Calculated properties

Crystal & Space group & Functional & Result \\
\hline
CaPdO3 & P21/m & r²SCAN & E$_{form}$ -1.69 eV per atom \\
Cu$_{2}$MnHfS$_{4}$ & No. 121 & r²SCAN & hull distance 62 meV per atom; atomisation energy per atom 4.64 eV per atom; theoretical density 5.03 g/cm³; SOC-corrected formation energy -0.986 eV per atom \\